{"formula": "CaF2 (111) surface", "case": "reaction Ca(Me2amd)* + F* → Ca vacancy + CaF(Me2amd)(g) (Me2amd = N,N'-dimethylacetamidinate) at a top Ca atom (originally bonded to 7 F), cell area 1.52 nm²", "xc": "HSE06-D3(BJ)//r2SCAN+rVV10", "remark": "not checked against measurements", "energy cost of releasing the etch product from the surface into the gas phase [eV]": 5.48}
{"formula": "ZnF2 (110) surface", "case": "reaction Zn(N2H4)2* + 2 F* → Zn vacancy + ZnF2(N2H4)2(g) at a top Zn atom (originally bonded to 5 F), cell area 1.65 nm²", "xc": "r2SCAN+rVV10", "remark": "not checked against measurements; a state may be metastable", "energy cost of releasing the etch product from the surface into the gas phase [eV]": 4.90}
{"formula": "fluorinated m-ZrO2(-111) with 18.0 F/nm²", "case": "reaction Zr(py)* + 4 F* → Zr vacancy + ZrF4(py)(g) (py = pyridine) at a top Zr atom (originally bonded to 6 F; already out on the surface, 6.4 Å from its lattice site), rebuilt surface geometry, in-plane cell area 1.33 nm²", "xc": "r2SCAN+rVV10", "remark": "not checked against measurements; includes a rearrangement of the surface; the surface has many rebuilt forms, and lower ones may exist; the surface is metastable, as it has a lower form", "energy cost of releasing the etch product from the surface into the gas phase [eV]": 3.14}
{"formula": "LaCl3(10-10)", "case": "reaction La(NMe2)* + 2 Cl* → La vacancy + LaCl2(NMe2)(g) at a top La atom (originally bonded to 8 Cl), 1.96 nm² cell", "xc": "rev-vdW-DF2//r2SCAN+rVV10", "remark": "not checked against measurements", "energy cost of releasing the etch product from the surface into the gas phase [eV]": 4.29}
{"formula": "InF3 (01-12) surface", "case": "reaction In(SCH3)* + 2 F* → In vacancy + InF2(SCH3)(g) at a top In atom (originally bonded to 6 F), cell area 1.17 nm²", "xc": "ωB97M-V//r2SCAN+rVV10", "remark": "not checked against measurements", "energy cost of releasing the etch product from the surface into the gas phase [eV]": 4.67}
{"formula": "α-PdCl2, (110) surface", "case": "reaction Pd(OCH3)* + Cl* → Pd vacancy + PdCl(OCH3)(g) at a top Pd atom (originally bonded to 4 Cl), cell area 1.55 nm²", "xc": "RPBE//r2SCAN+rVV10", "remark": "not checked against measurements", "energy cost of releasing the etch product from the surface into the gas phase [eV]": 2.07}
{"formula": "bare NiO(100) surface", "case": "reaction NiCl2(py)2* + 2 H* (on O) → Ni vacancy holding 2 H + NiCl2(py)2(g) (py = pyridine) at a top Ni atom (originally bonded to 5 O), cell area 1.38 nm²", "xc": "r2SCAN+rVV10", "remark": "not checked against measurements; a structure isn't fully relaxed; another spin state is close in energy", "energy cost of releasing the etch product from the surface into the gas phase [eV]": 2.70}
{"formula": "α-AlF3(11-20)", "case": "reaction AlI2* + F* → Al vacancy + AlFI2(g) at a top Al atom (originally bonded to 5 F), 1.39 nm² cell", "xc": "HSE06-D3(BJ)//r2SCAN+rVV10", "remark": "not checked against measurements; a state may be metastable", "energy cost of releasing the etch product from the surface into the gas phase [eV]": 3.40}
{"formula": "ScF3(100) (5-fold-coordinated site)", "case": "reaction Sc(acnac)* + 2 F* → Sc vacancy + ScF2(acnac)(g) (acnac = 4-iminopent-2-en-2-olate) at a top Sc atom (originally bonded to 5 F), cell area 1.62 nm²", "xc": "rev-vdW-DF2//r2SCAN+rVV10", "remark": "not checked against measurements; includes a rearrangement of the surface; the vacancy's form may be peculiar to r2SCAN+rVV10", "energy cost of releasing the etch product from the surface into the gas phase [eV]": 4.82}
{"formula": "GaF3(01-12) (5-fold-coordinated site)", "case": "reaction Ga(OiPr)* + 2 F* → Ga vacancy + GaF2(OiPr)(g) at a top Ga atom (originally bonded to 5 F), cell area 2.01 nm²", "xc": "rev-vdW-DF2//r2SCAN+rVV10", "remark": "not checked against measurements", "energy cost of releasing the etch product from the surface into the gas phase [eV]": 4.13}
{"formula": "β-ZrF4(100) with one added ZrF4 unit", "case": "reaction Zr(tfac)* + 3 F* → ZrF3(tfac)(g) (tfac = trifluoroacetylacetonate) at the added Zr atom (originally bonded to 6 F), cell area 1.54 nm²", "xc": "RPBE//r2SCAN+rVV10", "remark": "not checked against measurements", "energy cost of releasing the etch product from the surface into the gas phase [eV]": -0.13}
{"formula": "LiF (100) surface", "case": "reaction Li(tfac)* → Li vacancy + Li(tfac)(g) (tfac = trifluoroacetylacetonate) at a top Li atom (originally bonded to 5 F), cell area 1.18 nm²", "xc": "r2SCAN+rVV10", "remark": "not checked against measurements", "energy cost of releasing the etch product from the surface into the gas phase [eV]": 2.43}